Simulation summary

* ordered Ge₀.₇₅Si₀.₂₅O₂ (space group Cmmm): derived from the study of a defect (r2SCAN, against HSE06's band edges), and from the study of self-trapping (r2SCAN, with the carrier's self-interaction removed) reaction energy for replacement of a hole by a proton -1.22 eV
* Nb₂GaGe₂Si (space group Pmma): r2SCAN meta-GGA average volume per atom 16 Å³/atom
* Co7AlO12 (space group R-3): HSE06 hybrid DFT calculated energy gap 3.7 eV
* In₂V₂O₇ (space group Fd3̄m): HSE06 hybrid DFT magnetization M 0.2 μB per atom